Calculated properties

According to r²SCAN, a Zn atom (bonded to 4 O; 2.85 Å from the defect) at interstitial H (charge -1; as H on metal; nearest metals In at 1.7 Å, Zn at 2.8 Å, Ga at 3.6 Å and Ga at 3.8 Å) in low-density amorphous InGaZnO4 (4.75 g/cm³) (remark: such values missed their lab check; a learned potential made the glass; usually not the lowest form at this charge; the sign means little, as η is near 1) has a quadrupole coupling C_Q of ⁶⁷Zn of 11.3 MHz and a field-gradient asymmetry η of 0.92.